{"compound": "N2 on Al-terminated RuAl(100)", "method": "rev-vdW-DF2", "change in zero-point vibrational energy (ZPVE) upon adsorption [eV]": 0.07, "total net Bader charge summed over the adsorbate atoms [e]": -2.34, "ΔΦ upon adsorption (1 adsorbate per 1.07 nm²) [eV]": 0.22, "maximum harmonic vibrational wavenumber of the adsorbate [1/cm]": 998}
{"compound": "the gas-phase reaction SiMe3Et → SiHMe3 + C2H4", "method": "PBE0-D3(BJ)", "remark": "not checked against measurements", "enthalpy of activation at 298 K (one step) [kJ/mol]": 370.1, "single-step entropy of the transition state relative to the reactants at 298 K and 1 bar [J/(mol K)]": -8}